{"formula": "NiPdAu", "sg": "Cmcm", "xc": "r²SCAN + spin-orbit coupling", "Pd orbital moment for magnetization along the c axis [μB]": 0.016, "orbital moment per Pd atom (M ∥ a) [μB]": 0.016}
{"formula": "CrRu3Ga2", "sg": "P4/mmm, No. 123", "xc": "r²SCAN + spin-orbit coupling", "Cr orbital moment for magnetization along the c axis [μB]": 0.012, "orbital moment per Cr atom (M ∥ a) [μB]": 0.006}
{"formula": "Fe3Ir", "sg": "Immm, No. 71", "xc": "r²SCAN + spin-orbit coupling", "Ir orbital moment for magnetization along the c axis [μB]": 0.080, "orbital magnetic moment of iridium with spins along the b axis [μB]": 0.092}
{"formula": "Zr2TiBi", "sg": "P4/mmm", "xc": "r²SCAN + spin-orbit coupling", "Ti orbital moment for magnetization along the c axis [μB]": -0.046}
{"formula": "V2CrNi9", "sg": "P4/mmm, No. 123", "xc": "r²SCAN + spin-orbit coupling", "Cr orbital moment for magnetization along the c axis [μB]": 0.004, "orbital moment per Cr atom (M ∥ a) [μB]": 0.002}
{"formula": "MnNi6Rh5", "sg": "Immm, No. 71", "xc": "r²SCAN + spin-orbit coupling", "orbital magnetic moment of manganese with spins along the b axis [μB]": 0.022, "orbital moment per Mn atom (M ∥ a) [μB]": 0.019}
{"formula": "FeNiRh", "sg": "I4mm", "xc": "r²SCAN + spin-orbit coupling", "Fe orbital moment for magnetization along the c axis [μB]": 0.057, "Rh orbital moment for magnetization along the c axis [μB]": 0.060, "orbital moment per Fe atom (M ∥ a) [μB]": 0.052, "orbital moment per Rh atom (M ∥ a) [μB]": 0.066}
{"formula": "Zr2FeIn", "sg": "P4/mmm, No. 123", "xc": "r²SCAN + spin-orbit coupling", "Zr orbital moment for magnetization along the c axis [μB]": -0.015, "Fe orbital moment for magnetization along the c axis [μB]": 0.039, "orbital moment per Zr atom (M ∥ a) [μB]": -0.019, "orbital moment per Fe atom (M ∥ a) [μB]": 0.042}
{"formula": "VRuAs", "sg": "P-62m, No. 189", "xc": "r²SCAN + spin-orbit coupling", "orbital moment per V atom (M ∥ a) [μB]": -0.002, "m_orb(V) for M ∥ [120] [μB]": -0.002}
{"formula": "TaMoCo4", "sg": "P-3m1, No. 164", "xc": "r²SCAN + spin-orbit coupling", "Mo orbital moment for magnetization along the c axis [μB]": 0.015, "orbital moment per Mo atom (M ∥ a) [μB]": 0.010}
{"formula": "MnNiSb2", "sg": "P-3m1, No. 164", "xc": "r²SCAN + spin-orbit coupling", "Mn orbital moment for magnetization along the c axis [μB]": 0.022, "Sb orbital moment for magnetization along the c axis [μB]": 0.005, "orbital moment per Mn atom (M ∥ a) [μB]": 0.028, "orbital moment per Sb atom (M ∥ a) [μB]": 0.006}
{"formula": "Hf5MoFe4", "sg": "P4/mmm", "xc": "r²SCAN + spin-orbit coupling", "Mo orbital moment for magnetization along the c axis [μB]": 0.002, "orbital moment per Mo atom (M ∥ a) [μB]": 0.005}
{"formula": "Sc2FePtC", "sg": "P4/mmm, No. 123", "xc": "r²SCAN + spin-orbit coupling", "Fe orbital moment for magnetization along the c axis [μB]": 0.018, "orbital moment per Fe atom (M ∥ a) [μB]": 0.011, "orbital moment per Pt atom (M ∥ a) [μB]": 0.022}
{"formula": "Ti6MnIn2", "sg": "P-62m, No. 189", "xc": "r²SCAN + spin-orbit coupling", "orbital magnetic moment of manganese with spins along the b axis [μB]": 0.005, "m_orb(Mn) for M ∥ [210] [μB]": 0.004}
{"formula": "Mn2Pt9Sn", "sg": "P4/mmm", "xc": "r²SCAN + spin-orbit coupling", "Mn orbital moment for magnetization along the c axis [μB]": 0.024, "Sn orbital moment for magnetization along the c axis [μB]": -0.004, "m_orb(Mn) for M ∥ [110] [μB]": 0.025, "m_orb(Sn) for M ∥ [110] [μB]": 0.000}
{"formula": "FePd14Al", "sg": "P4/mmm", "xc": "r²SCAN + spin-orbit coupling", "Fe orbital moment for magnetization along the c axis [μB]": 0.055, "orbital moment per Fe atom (M ∥ a) [μB]": 0.061}
{"formula": "VCrGe", "sg": "Pnma, No. 62", "xc": "r²SCAN + spin-orbit coupling", "orbital moment per Cr atom (M ∥ a) [μB]": -0.008, "orbital magnetic moment of chromium with spins along the b axis [μB]": -0.011}
{"formula": "TaNb2VTe8", "sg": "R3m, No. 160", "xc": "r²SCAN + spin-orbit coupling", "orbital moment per Ta atom (M ∥ a) [μB]": 0.007, "orbital moment per V atom (M ∥ a) [μB]": 0.010}
{"formula": "MnTa3S6", "sg": "P6322", "xc": "r²SCAN + spin-orbit coupling", "Mn orbital moment for magnetization along the c axis [μB]": 0.014, "orbital moment per Mn atom (M ∥ a) [μB]": 0.021}
{"formula": "LaCoSi", "sg": "P4/nmm", "xc": "r²SCAN + spin-orbit coupling", "Co orbital moment for magnetization along the c axis [μB]": 0.038, "m_orb(Co) for M ∥ [1 −1 0] [μB]": 0.039}
{"formula": "FeRhPt", "sg": "Cmcm", "xc": "r²SCAN + spin-orbit coupling", "orbital magnetic moment of iron with spins along the b axis [μB]": 0.068, "orbital magnetic moment of rhodium with spins along the b axis [μB]": 0.051, "orbital magnetic moment of platinum with spins along the b axis [μB]": 0.048, "orbital moment per Fe atom (M ∥ a) [μB]": 0.072, "orbital moment per Rh atom (M ∥ a) [μB]": 0.041, "orbital moment per Pt atom (M ∥ a) [μB]": 0.050}
{"formula": "ScHfFeIr", "sg": "F-43m", "xc": "r²SCAN + spin-orbit coupling", "Fe orbital moment for magnetization along the c axis [μB]": 0.007, "Ir orbital moment for magnetization along the c axis [μB]": 0.018, "orbital moment per Fe atom (M ∥ a) [μB]": 0.013, "orbital moment per Ir atom (M ∥ a) [μB]": 0.012}
{"formula": "Hf2CrAl", "sg": "P4/mmm, No. 123", "xc": "r²SCAN + spin-orbit coupling", "Hf orbital moment for magnetization along the c axis [μB]": -0.017, "Al orbital moment for magnetization along the c axis [μB]": -0.002, "orbital moment per Hf atom (M ∥ a) [μB]": -0.019, "orbital moment per Al atom (M ∥ a) [μB]": 0.002}
{"formula": "MnCoRuAl", "sg": "F-43m", "xc": "r²SCAN + spin-orbit coupling", "m_orb(Al) for M ∥ [110] [μB]": -0.001}